Q: What does r²SCAN+rVV10 give for CrMn<sub>2</sub>Te<sub>6</sub> [C2/m]?
A: The DOS within ~0.2 eV of E<sub>F</sub> is 0.357 states/eV per atom, the spin polarization P close to the Fermi level is 44.84 % and the maximum spin magnetic moment on a single atom is 3.613 μB.